Computed values

tetragonal Al2Cr2MnMo in No. 99; r²SCAN; magnetization M: 0.19 μB/atom
trigonal Ca2In7Mg12 in No. 147; r²SCAN; Fermi-level DOS projected onto Ca 3d orbitals (per eV per Ca atom): 0.37; Fermi-level DOS projected onto In 5s orbitals (per eV per In atom): 0.060; Fermi-level DOS projected onto In 5p orbitals (per eV per In atom): 0.54